Calculated properties

According to PBEsol on rescaled r²SCAN geometries, Cl migration by the interstitial mechanism in NiSi (space group Pnma) (at rest Cl takes a site of Si and pushes that atom out) (remark: not checked against measurements; the small cell strains the interstitial, raising its energy; the small cell strains the saddle, raising its energy; an unconverged hop may be higher; a lower path may have been missed; reaching this path from the most stable site may cost more) has a migration barrier for diffusion along [100] (without zero-point energy) of 1.38 eV and a migration barrier for diffusion along [100] (with zero-point energy from r2SCAN) of 1.39 eV.